DFT results

orthorhombic hafnium nickel silicide HfNiSi (space group Pnma) was studied in GGA-PBEsol, where its Debye temperature from elastic wave velocities equals 449.8 K.
Within r2SCAN+rVV10, rhombohedral intermetallic Ti₂Mn₂Ru (space group R3̄m) (remark: doubtful) is found to have an E_form of -0.23 eV/atom.
hexagonal magnesium molybdenum nitride MgMoN₂ (space group P6₃/mmc) (pressure: 12 GPa) was studied in GGA-PBEsol, where its compression modulus equals 315 GPa.
Within OFR2, VIr2Zn (space group P4/mmm) is found to have a near-Fermi-level density of states (DOS, window half-width ≈ 0.2 eV) of 0.751 states/eV per atom and a mean Fermi velocity ⟨vF⟩ of 4.915 10⁵ m/s.
Within rVV10, Cu2TeI6 (space group R-3) (remark: without LO-TO splitting) is found to have a highest phonon wavenumber at q = 0 (without LO–TO splitting) of 174 cm-1.
orthorhombic ordered Ba₀.₅Sr₀.₂₅Ca₀.₂₅ (space group Pmmm) was studied in GGA-PBEsol, where its Poisson's ratio (Voigt–Reuss–Hill average) equals 0.233, its speed of sound (longitudinal, polycrystalline) equals 2.551 km s⁻¹, its transverse sound velocity vt of the polycrystalline aggregate equals 1.505 km s⁻¹ and its Debye temperature from elastic wave velocities equals 133.8 K.
Within rVV10, rhombohedral BiGaSb₂S₆ (space group R3m) (in the unit cell of BiInSb₂S₆) (remark: without LO-TO splitting) is found to have a highest phonon wavenumber at q = 0 (without LO–TO splitting) of 265 cm-1.
Within GGA-PBEsol, rhombohedral Cu₃SbTe₃S (space group R3m) is found to have a cell volume per atom of 25.0 Å³ per atom.